DFT results

crystal	symmetry	functional	result
K2Mg(H2P2O7)2·2H2O	P-1	r2SCAN	rms displacement of K along the a axis at 298 K 0.171 Å; root mean square displacement (RMSD) of K along the crystallographic b axis at 298 K 0.167 Å; K c-axis RMS displacement at 298 K 0.159 Å; rms displacement of Mg along the a axis at 298 K 0.109 Å; root mean square displacement (RMSD) of Mg along the crystallographic b axis at 298 K 0.110 Å; Mg c-axis RMS displacement at 298 K 0.105 Å
NdAg2Ge2	I4/mmm	r2SCAN	Nd c-axis RMS displacement at 298 K 0.094 Å; u<sub>rms</sub> of Nd perpendicular to c at 298 K 0.084 Å; Ag c-axis RMS displacement at 298 K 0.111 Å; u<sub>rms</sub> of Ag perpendicular to c at 298 K 0.100 Å; Ge c-axis RMS displacement at 298 K 0.082 Å; u<sub>rms</sub> of Ge perpendicular to c at 298 K 0.096 Å